compound; symmetry; functional; reflectance (450 nm) [%]; reflectance (550 nm) [%]; reflectance (633 nm) [%]; reflectance (650 nm) [%]
NdPPd; P6₃/mmc, No. 194; DFT (r2SCAN); 34; 46; 49; 49
Pd3CuSb8; R-3; DFT (r2SCAN); 66; 64; 63; 62
Hg₂In₂Sr; I4/mmm, No. 139; DFT (r2SCAN); 58; 62; 62; 63
Mg5Zn; Cm; DFT (r2SCAN); 91; 90; 90; 89
CoNiRh₂; P4/mmm, No. 123; DFT (r2SCAN); 68; 70; 70; 70
Ag₇Ga₂Mg₃; I4/mmm, No. 139; DFT (r2SCAN); 68; 76; 75; 75
CuInLa₂; P4/mmm, No. 123; DFT (r2SCAN); 55; 61; 57; 56
CuNbNiZn; F4̄3m, No. 216; DFT (r2SCAN); 53; 50; 55; 54
CNi₂Ti₄; Fd3̄m, No. 227; DFT (r2SCAN); 59; 49; 44; 44
Ag₃In₂Y; C2/m, No. 12; DFT (r2SCAN); 58; 61; 65; 66
Ag₂Al₄Ba; Cmmm, No. 65; DFT (r2SCAN); 68; 69; 70; 70
Ag5AuIn2; Pbam; DFT (r2SCAN); 73; 80; 84; 85
half-Heusler IrSnTi; -; DFT (r2SCAN); 52; 58; 56; 55
SrNiIn; C2/m; DFT (r2SCAN); 49; 52; 55; 56
Ca₂Cu₂Si; C2/c, No. 15; DFT (r2SCAN); 53; 58; 60; 59
CuGe₃La₂; P6̄m2, No. 187; DFT (r2SCAN); 51; 53; 58; 57
Ba₉N₂Sn₃; P3̄m1, No. 164; DFT (r2SCAN); 39; 48; 44; 42
Mg4NbRh5; P4/mmm; DFT (r2SCAN); 51; 55; 53; 54
PdPtRhSn; F4̄3m, No. 216; DFT (r2SCAN); 50; 56; 54; 54
LiNb₄O₆; Pmmm, No. 47; DFT (r2SCAN); 37; 41; 42; 41
Ba₃Si₄Zn₄; Immm, No. 71; DFT (r2SCAN); 48; 48; 46; 45
C₃OSc₈Se₃; R3̄m, No. 166; DFT (r2SCAN); 37; 34; 32; 30
Ta6W5Ir; Immm; DFT (r2SCAN); 51; 55; 59; 60
Y5NS4; I4/mmm; DFT (r2SCAN); 11; 64; 74; 75